Calculated properties

DFT-r2SCAN run on HfZr3As2P2 (space group P3m1) (remark: metallic, and in good metals electrons carry most of the heat) finished: bulk over shear modulus = 1.65, longitudinal sound speed = 5.89 km/s, transverse sound speed = 3.41 km/s, mean sound speed = 3.78 km/s, Debye temperature = 420 K, minimum lattice thermal conductivity = 0.98 W/(m K)
r²SCAN+rVV10 run on monoclinic ordered Hf0.5Zr0.5Se3 (space group Pm) finished: bulk over shear modulus = 1.64, longitudinal sound speed = 3.28 km/s, transverse sound speed = 1.90 km/s, mean sound speed = 2.11 km/s, Debye temperature = 219 K, minimum lattice thermal conductivity = 0.48 W/(m K)
DFT-r2SCAN run on orthorhombic MgAg6In (space group Amm2) (remark: metallic, and in good metals electrons carry most of the heat) finished: bulk over shear modulus = 4.18, longitudinal sound speed = 3.63 km/s, transverse sound speed = 1.54 km/s, mean sound speed = 1.75 km/s, Debye temperature = 199 K, minimum lattice thermal conductivity = 0.55 W/(m K)
DFT-r2SCAN run on triclinic potassium metaarsenate (space group P-1) finished: bulk over shear modulus = 2.23, longitudinal sound speed = 3.47 km/s, transverse sound speed = 1.84 km/s, mean sound speed = 2.06 km/s, Debye temperature = 235 K, minimum lattice thermal conductivity = 0.59 W/(m K)
DFT-r2SCAN run on orthorhombic La3Co2Sn7 (space group Cmmm) (remark: metallic, and in good metals electrons carry most of the heat) finished: bulk over shear modulus = 1.82, longitudinal sound speed = 4.08 km/s, transverse sound speed = 2.30 km/s, mean sound speed = 2.56 km/s, Debye temperature = 262 K, minimum lattice thermal conductivity = 0.57 W/(m K)
r²SCAN+rVV10 run on SrAs2 (space group P21/m) (remark: metallic, and in good metals electrons carry most of the heat) finished: bulk over shear modulus = 1.86, longitudinal sound speed = 4.02 km/s, transverse sound speed = 2.25 km/s, mean sound speed = 2.50 km/s, Debye temperature = 253 K, minimum lattice thermal conductivity = 0.55 W/(m K)
DFT-r2SCAN run on rhombohedral Sc4RuIr2Sn (space group R-3m) (remark: metallic, and in good metals electrons carry most of the heat) finished: bulk over shear modulus = 2.45, longitudinal sound speed = 4.84 km/s, transverse sound speed = 2.49 km/s, mean sound speed = 2.79 km/s, Debye temperature = 318 K, minimum lattice thermal conductivity = 0.80 W/(m K)
r²SCAN+rVV10 run on orthorhombic La3SnN2 (space group Pmmn) (remark: metallic, and in good metals electrons carry most of the heat) finished: bulk over shear modulus = 2.02, longitudinal sound speed = 3.89 km/s, transverse sound speed = 2.13 km/s, mean sound speed = 2.37 km/s, Debye temperature = 242 K, minimum lattice thermal conductivity = 0.53 W/(m K)
DFT-r2SCAN run on trigonal Sc3As2P (space group P-3m1) (remark: metallic, and in good metals electrons carry most of the heat) finished: bulk over shear modulus = 1.50, longitudinal sound speed = 6.41 km/s, transverse sound speed = 3.80 km/s, mean sound speed = 4.21 km/s, Debye temperature = 463 K, minimum lattice thermal conductivity = 1.1 W/(m K)
DFT-r2SCAN run on Y3Ir2Cu2Si4 (space group Immm) (remark: metallic, and in good metals electrons carry most of the heat) finished: bulk over shear modulus = 1.62, longitudinal sound speed = 5.74 km/s, transverse sound speed = 3.34 km/s, mean sound speed = 3.70 km/s, Debye temperature = 424 K, minimum lattice thermal conductivity = 1.0 W/(m K)
DFT-r2SCAN run on barytocalcite barium calcium carbonate finished: bulk over shear modulus = 2.13, longitudinal sound speed = 5.28 km/s, transverse sound speed = 2.84 km/s, mean sound speed = 3.17 km/s, Debye temperature = 398 K, minimum lattice thermal conductivity = 1.1 W/(m K)
r²SCAN+rVV10 run on C8H6Br4 (space group P-1) finished: bulk over shear modulus = 2.13, longitudinal sound speed = 2.61 km/s, transverse sound speed = 1.40 km/s, mean sound speed = 1.57 km/s, Debye temperature = 193 K, minimum lattice thermal conductivity = 0.51 W/(m K)
DFT-r2SCAN run on monoclinic Co3Te2Se2 (space group C2/m) (remark: metallic, and in good metals electrons carry most of the heat) finished: bulk over shear modulus = 1.68, longitudinal sound speed = 4.19 km/s, transverse sound speed = 2.41 km/s, mean sound speed = 2.68 km/s, Debye temperature = 301 K, minimum lattice thermal conductivity = 0.71 W/(m K)
r²SCAN+rVV10 run on rhombohedral As2TeSe2 (space group R3m) finished: bulk over shear modulus = 1.77, longitudinal sound speed = 3.44 km/s, transverse sound speed = 1.95 km/s, mean sound speed = 2.17 km/s, Debye temperature = 222 K, minimum lattice thermal conductivity = 0.48 W/(m K)
DFT-r2SCAN run on orthorhombic CaRhIr2B2 (space group Cmmm) (remark: metallic, and in good metals electrons carry most of the heat) finished: bulk over shear modulus = 1.78, longitudinal sound speed = 5.92 km/s, transverse sound speed = 3.36 km/s, mean sound speed = 3.74 km/s, Debye temperature = 471 K, minimum lattice thermal conductivity = 1.3 W/(m K)
DFT-r2SCAN run on La2CuZn4Ga3 (space group P-4m2) (remark: metallic, and in good metals electrons carry most of the heat) finished: bulk over shear modulus = 1.81, longitudinal sound speed = 4.50 km/s, transverse sound speed = 2.54 km/s, mean sound speed = 2.82 km/s, Debye temperature = 314 K, minimum lattice thermal conductivity = 0.74 W/(m K)
r²SCAN+rVV10 run on monoclinic C8H7KO2Se (space group P21/c) finished: bulk over shear modulus = 1.99, longitudinal sound speed = 3.47 km/s, transverse sound speed = 1.90 km/s, mean sound speed = 2.12 km/s, Debye temperature = 281 K, minimum lattice thermal conductivity = 0.80 W/(m K)
DFT-r2SCAN run on monoclinic Ca8CuIn2 (space group C2/m) (remark: metallic, and in good metals electrons carry most of the heat) finished: bulk over shear modulus = 1.73, longitudinal sound speed = 4.03 km/s, transverse sound speed = 2.31 km/s, mean sound speed = 2.56 km/s, Debye temperature = 239 K, minimum lattice thermal conductivity = 0.47 W/(m K)
r²SCAN+U run on orthorhombic YWO4 (space group Cmmm) finished: bulk over shear modulus = 2.37, longitudinal sound speed = 6.54 km/s, transverse sound speed = 3.40 km/s, mean sound speed = 3.80 km/s, Debye temperature = 481 K, minimum lattice thermal conductivity = 1.3 W/(m K)
DFT-r2SCAN run on orthorhombic ScHfGe2 (space group Amm2) (remark: metallic, and in good metals electrons carry most of the heat) finished: bulk over shear modulus = 1.79, longitudinal sound speed = 4.94 km/s, transverse sound speed = 2.79 km/s, mean sound speed = 3.11 km/s, Debye temperature = 350 K, minimum lattice thermal conductivity = 0.84 W/(m K)
DFT-r2SCAN run on monoclinic Cu2ZrTeSeS (space group C2/m) finished: bulk over shear modulus = 2.12, longitudinal sound speed = 3.59 km/s, transverse sound speed = 1.93 km/s, mean sound speed = 2.16 km/s, Debye temperature = 226 K, minimum lattice thermal conductivity = 0.51 W/(m K)
DFT-r2SCAN run on Sr2PbO4 (space group Pbam) finished: bulk over shear modulus = 2.10, longitudinal sound speed = 5.02 km/s, transverse sound speed = 2.71 km/s, mean sound speed = 3.02 km/s, Debye temperature = 359 K, minimum lattice thermal conductivity = 0.93 W/(m K)
DFT-r2SCAN run on monoclinic Tl2CuAsO4 (space group P21) finished: bulk over shear modulus = 2.21, longitudinal sound speed = 2.18 km/s, transverse sound speed = 1.16 km/s, mean sound speed = 1.30 km/s, Debye temperature = 148 K, minimum lattice thermal conductivity = 0.37 W/(m K)
DFT-r2SCAN run on olivine-type LiScSiO4 finished: bulk over shear modulus = 1.62, longitudinal sound speed = 8.03 km/s, transverse sound speed = 4.67 km/s, mean sound speed = 5.18 km/s, Debye temperature = 700 K, minimum lattice thermal conductivity = 2.0 W/(m K)
DFT-r2SCAN run on rhombohedral ScZrPd2Sn2 (space group R3m) (remark: metallic, and in good metals electrons carry most of the heat) finished: bulk over shear modulus = 2.56, longitudinal sound speed = 4.81 km/s, transverse sound speed = 2.44 km/s, mean sound speed = 2.73 km/s, Debye temperature = 292 K, minimum lattice thermal conductivity = 0.70 W/(m K)
DFT-r2SCAN run on monoclinic Y3Pt4In2 (space group C2/m) (remark: metallic, and in good metals electrons carry most of the heat) finished: bulk over shear modulus = 3.21, longitudinal sound speed = 3.74 km/s, transverse sound speed = 1.76 km/s, mean sound speed = 1.98 km/s, Debye temperature = 211 K, minimum lattice thermal conductivity = 0.52 W/(m K)
DFT-r2SCAN run on monoclinic ordered Sr0.2Ca0.8S (space group C2/m) finished: bulk over shear modulus = 1.44, longitudinal sound speed = 6.34 km/s, transverse sound speed = 3.81 km/s, mean sound speed = 4.21 km/s, Debye temperature = 435 K, minimum lattice thermal conductivity = 0.93 W/(m K)
r²SCAN+rVV10 run on rhombohedral PaTa6Cl18 (space group R-3) finished: bulk over shear modulus = 1.30, longitudinal sound speed = 2.81 km/s, transverse sound speed = 1.73 km/s, mean sound speed = 1.91 km/s, Debye temperature = 194 K, minimum lattice thermal conductivity = 0.40 W/(m K)
DFT-r2SCAN run on tetragonal BaFe2AsP (space group I4mm) finished: bulk over shear modulus = 1.53, longitudinal sound speed = 4.50 km/s, transverse sound speed = 2.66 km/s, mean sound speed = 2.94 km/s, Debye temperature = 321 K, minimum lattice thermal conductivity = 0.73 W/(m K)
r²SCAN+U run on Mg2MnNbO6 (space group P1) finished: bulk over shear modulus = 1.91, longitudinal sound speed = 7.87 km/s, transverse sound speed = 4.37 km/s, mean sound speed = 4.87 km/s, Debye temperature = 659 K, minimum lattice thermal conductivity = 1.9 W/(m K)
DFT-r2SCAN run on rhombohedral Zr2BiP (space group R3m) (remark: metallic, and in good metals electrons carry most of the heat) finished: bulk over shear modulus = 1.67, longitudinal sound speed = 5.03 km/s, transverse sound speed = 2.90 km/s, mean sound speed = 3.22 km/s, Debye temperature = 342 K, minimum lattice thermal conductivity = 0.77 W/(m K)
DFT-r2SCAN run on hexagonal La3Pd2CuAl3 (space group P-62m) (remark: metallic, and in good metals electrons carry most of the heat) finished: bulk over shear modulus = 2.28, longitudinal sound speed = 4.36 km/s, transverse sound speed = 2.30 km/s, mean sound speed = 2.57 km/s, Debye temperature = 273 K, minimum lattice thermal conductivity = 0.64 W/(m K)